crystal	space group	case	theory	remark	result
Au12 Cu1 Zn3	Im-3m	+2.4% equibiaxial strain in (001), other strain components zero	r²SCAN	-	mean distance to the closest neighbouring atom 2.889 angstrom; smallest first-neighbour distance of copper 2.890 angstrom; longest Cu–X distance (X = first-shell neighbor) 2.914 angstrom
Mg1 O4 Sr1	C2	+1.5% equibiaxial strain in (100), other strain components zero	AM05	-	calculated bandgap energy 2.84 eV
C2 Li1 Ni1 O6	R-3	-	AM05	-	density of states within about 0.2 eV of the Fermi energy 0.458 states/eV per atom; degree of spin polarisation around EF 99.99 %; largest atomic spin magnetic moment 0.828 Bohr magnetons
wolframite-type manganese molybdate	P2/c	-2.25% equibiaxial strain in (001)	GGA-PBEsol	-	net magnetization 0.82 μ_B/atom
Bi2 Hf3 V1 Zr3	P-62m	-	SOGGA	-	density of states within about 0.2 eV of the Fermi energy 0.778 states/eV per atom
Pt1 S2 Te2 Ti1	P2/m	-	rev-vdW-DF2	-	volumetric mass density 6.782 g/cm³; mean distance to the closest neighbouring atom 2.530 angstrom; unit cell dimension a 6.060 angstrom; length of lattice vector b 3.547 angstrom; c-axis lattice parameter 6.613 angstrom; conventional unit cell angle β 104.4 degrees
P6 Sc8 Zr1	R-3	under an applied pressure of 1.5 GPa	r²SCAN	-	unit cell dimension a 6.441 angstrom; c-axis lattice parameter 25.36 angstrom; volumetric mass density 3.481 g/cm³; mean distance to the closest neighbouring atom 2.559 angstrom
Al1 Ga1 V6	P-4m2	-1.5% equibiaxial strain in (001)	r²SCAN	-	net magnetization 0.37 μ_B/atom
C10H6Cl2N2O4	P-1	-	rVV10	-	enthalpy of formation -0.35 eV per atom
Ba3 P4 Pd2	C2/m	-	GGA-PBEsol	without LO-TO splitting	top zone-centre optical mode 362 1/cm
Al1 In2 Se4	I-4	-	MGGAC	-	density of states within about 0.2 eV of the Fermi energy 0.349 states/eV per atom
cesium hexafluorouranate(V)	R-3	-	HISS	-	isotropic shear modulus μ (Hill approximation) 5.21 GPa; Hill-averaged Young's modulus 12.82 GPa; elastic constant C11 21.25 GPa; elastic constant C12 5.10 GPa; elastic constant C13 1.81 GPa; elastic constant C33 13.90 GPa